Calculations on the recoil ejection of N from the surface of initially bare cubic TaN(100), then modified (added O: 5.2 per nm²) (one trajectory with 10.39 eV imparted along the outward normal to N lying 0.81 Å below the uppermost atom and held to the surface by 3 N-Ta bonds, 0.77 nm² surface cell at 0 K) with r2SCAN molecular dynamics yield a magnetization integrated over the atomic spheres of the N at 4.62 fs of 0.00 μB, a magnetization integrated over the atomic spheres of the N at 9.91 fs of 0.01 μB, a magnetization integrated over the atomic spheres of the N at 15.34 fs of 1.00 μB, a magnetization integrated over the atomic spheres of the N at 23.05 fs of 1.32 μB, a magnetization integrated over the atomic spheres of the N at 33.39 fs of 1.56 μB and a magnetization integrated over the atomic spheres of the N at 43.34 fs of 1.70 μB.